Calculated properties

| Compound | Case | Functional | Newly formed W–O bond distance in the final state [angstrom] |
|---|---|---|---|
| hydroxylated m-ZrO$_{2}$(-111) with 2.3 terminal OH, 2.3 bridging OH and 2.3 H$_{2}$O per nm² | reaction O-H* + WF6 → O-WF5* + HF (first ligand exchange), simulation cell of area 1.33 nm² | r2SCAN+rVV10 | 1.77 |